Computed values

We ran HSE06@PBE on an ultrathin sheet of BiSbSeTe2 (C2/m, No. 12) (thickness of 2 layers) and found that its electron affinity is 4.30 eV.

We ran PBEsol on InAlO3 (R3m, No. 160) and found that its formation energy is -2.31 eV per atom.

When an ultrathin sheet of γ-GaSe (1L nanosheet) is calculated with PBE+D3, the hole mass (harmonic mean over directions) is 3.345 m_e.

We ran SevenNet-0 (machine-learned potential) on a neutral Si vacancy (site 2 of 4) in PdNi3Si4 (Pm) (32-atom cell, from the pure elements) and found that its formation energy is 1.16 eV.

When a (100) film of NiGe (about 8 Å thick) is calculated with LDA, the density of states within about 0.2 eV of the Fermi level is 0.549 states/eV per atom.

We ran r2SCAN on substitutional N on the C site (site 2 of 3) in Ti8C5 (R-3m, No. 166) (substitution level 1/10) and found that its lattice constant a is 6.100 Å, its lattice constant c is 14.85 Å, its mean distance from the doped site to its 6 nearest neighbours is 2.146 Å and its change in volume per atom is -0.734 %.

We ran PBE on the (010) surface of TaVO4 (Cmmm) (10.1 Å film) and found that its magnetic moment is 0.33 μB per atom.

We ran PBEsol0 on substitutional P on the O site (next to 2 Zr) in Pb2ZrTiO6 (Pmm2, No. 25) (8.33% P-doped) (remark: doubtful) and found that its net spin moment of the cell is 1 μB.